Simulation summary

[PBEsol+DMFT] CsPdO₆I (space group P312, No. 149), neutral Krᵢ center, 27-atom cell: largest local d moment surviving at long times in the paramagnet = 0.029 Bohr magnetons, maximum equal-time d-shell moment = 1.112 Bohr magnetons
[HSE06] Pd₂Ni(001) (space group C2/m, No. 12), 11.6 Å film: near-Fermi-level density of states (DOS, window half-width ≈ 0.2 eV) = 0.291 states/eV per atom, spin polarisation of the electronic states near the Fermi level = -29.97 %, largest local magnetic moment (spin contribution) = 1.433 Bohr magnetons
[HSEsol+SOC] LaYAu₄, (101)-oriented slab, about 10 Å thick, with Cu for the outermost Au: theoretical bandgap energy = 0.0 eV
[LDA] BaSiSe₃(001) (space group C2/m, No. 12), 21.3 Å film: E_vac − E_CBM = 3.0 eV
[PET-OMat-S (machine-learned potential)] LaRhNiGa2 (space group P4/nmm), neutral Rh-on-Ni antisite, 30-atom cell, from the pure elements: formation enthalpy = -0.5 eV
[PBEsol] BaCa₂MgSi₂O₈ (space group P3̄, No. 147), Na(Ca) center, 1 in 6: substitution energy = 4.8 eV
[HSE06] La₂Au₆Al(112̄0) (space group P3̄m1, No. 164), 12.5 Å film: workfunction = 4.2 eV
[PET-OMat-S (machine-learned potential)] TmAg₂In (space group Fm3̄m, No. 225): E_form = -0.4 eV/atom